Computed values

1. beta-trisilicon tetranitride, carbon dopant on a nitrogen site (C_{N}), at the N site with 3 Si neighbors (average distance 1.74 Å), spin moment 1 μB in the 0 charge state and 0 μB in the -1 charge state, with the 0 charge state in a metastable structure: DD-r²SCAN configuration-coordinate difference ΔQ between the q = 0 and q = -1 equilibrium geometries 0.91 amu^½ Å, max. atomic displacement, 0/-1 0.08 angstrom
2. bare (-111)-oriented monoclinic HfO2 surface, ordered monolayer of the phosphonic acid C12H11O3P (R-PO(OH)2 → RPO3H* + H*, R = biphenyl-4-yl, H* on a surface anion), 2.29 × 10¹⁴ molecules/cm², 1 per cell: rev-vdW-DF2 (remark: not checked against measurements) grafting energy per molecule from the vapour onto the ungrafted surface (favourable when negative) -3.91 eV, area-normalized reaction energy with respect to the uncoated substrate and the vapor (negative values favorable) -8.9 eV/nm²
3. Si–N bond cleavage in Si(OH)3-NH2 (silicon nitride cluster model) via acid hydrolysis with aqueous H3O⁺, microsolvated by 3 extra waters, 1 mol/L etchant, associative route: B3LYP-D4/C-PCM (remark: this method missed its lab check; ωB97M-V's Si-N barriers are far below those from measured etch rates) rise in G at 25 °C evaluated between the same two points as the ωB97M-V barrier 20.5 kJ mol⁻¹
4. fluorine-passivated α-Al2O3(0001) with 10.2 fluorine atoms per nm², reaction Al(NMe2)2* + F* + HNMe2(g) → Al(NMe2)3* + HF(g) at a top Al atom (originally bonded to 3 F and 3 O), 1.37 nm² cell of a rebuilt version of the surface: HSE06-D3(BJ)//r²SCAN+rVV10 (remark: not checked against measurements; a state may be metastable; the starting site has a lower form; the surface has many rebuilt forms, and lower ones may exist) reaction energy for uptake of the ligand 1.26 eV
5. a-InGaZnO4 obtained at a quenching rate of 270 K ps⁻¹, In atom (bonded to 5 O at 2.04 to 2.25 Å), undefected host, quenched structure no. 1: HSE06 on r²SCAN geometries (remark: such values missed their lab check, which had only other elements; a learned potential made the glass) ¹¹⁵In NMR quadrupolar coupling parameter C_Q -247 MHz
6. MoFCl4 + Cl channel of gas-phase MoFCl5 dissociation: r²SCAN-D4//ωB97X-D3(BJ) (remark: not checked against measurements) bond dissociation energy D_0 1.75 eV
7. amorphous InGaZnO4 capped with amorphous SiO2 (model no. 2), Si atom (bonded to 1 H at 1.47 Å and 3 O at 1.61 to 1.64 Å; bonded to the added H; 3.4 Å into the amorphous SiO2 from the interface) at an O vacancy with added H (charge +1; 2.8 Å into the amorphous SiO2 from the interface) in a stack: hybrid DFT (HSE06) (remark: one small model of the interface; atoms move off their sites) ground-state intrinsic atomic orbital charge q_IAO of Si 1.56 e
8. pristine Mo(110) after an uptake of 3.6 Cl atoms nm⁻², recoil ejection of Cl from the surface, momentum imparted along the outward normal to the topmost atom, Cl, held to the surface by 3 Cl-Mo bonds, 0.84 nm² surface cell at 0 K: r²SCAN molecular dynamics (remark: this method missed its lab check on differences between elements' cohesive energies) recoil energy threshold 4.59 eV, Eth(recoil)/E_removal(frozen atoms) 1.03